Calculated properties

## amorphous InGaZnO4 of low density (4.75 g/cm³), Zn atom (neighbours O at 1.85, 1.88, 1.92 and 2.47 Å; nearest metal Ga at 2.94 Å; 3.18 Å from the defect) at interstitial H (charge +1; as a hydroxyl; nearest metals Ga at 2.4 Å, In at 2.7 Å, Zn at 2.9 Å, In at 2.9 Å and Zn at 3.2 Å)
r2SCAN results
remark: not checked against measurements; a learned potential made the glass; without the cell's charged background, about 0.2 eV higher per unit of positive charge; with the core hole its sign may differ
initial-state contribution to the Zn 1s binding energy shift from the average over Zn atoms in the defect-free film: 0.60 eV
Zn 1s binding energy shift in the initial-state approximation, relative to the same atom without the defect: 0.89 eV